First-principles data

When the 96 O atoms in non-crystalline InGaZnO4 formed by cooling at 3 kelvin per picosecond (defect-free, melt-quenched sample 1) is calculated with HSE06 on r2SCAN geometries (remark: such values missed their lab check; a learned potential made the glass), the absolute oxygen-17 quadrupolar coupling C_Q averaged over all oxygen atoms is 3.80 MHz, the mean absolute value of C_Q (e²qQ/h) for ¹⁷O at the 46 sites bound to 3 metal centres is 4.95 MHz and the mean absolute value of C_Q (e²qQ/h) for ¹⁷O at the 50 sites bound to 4 metal centres is 2.74 MHz. When sulfur at the oxygen position in alpha-quartz silica (charge +1, spin 1/2, about C1 symmetry, nucleus: O with 2 Si at 1.62 Å, 3.31 Å from the atom with the most spin) is calculated with HSE06, the ¹⁷O hyperfine coupling (Axx + Ayy + Azz)/3 is -5.46 MHz, the ¹⁷O dipolar hyperfine coupling T (A∥ = a_iso + 2T) is -2.03 MHz, the e²qQ/h for ¹⁷O is -5.27 MHz, the EFG asymmetry parameter η is 0.36, the spin density integrated over the atom's Voronoi cell is 0.015 electrons and the atomic s spin population ρs (PAW sphere) is 0.001 electrons.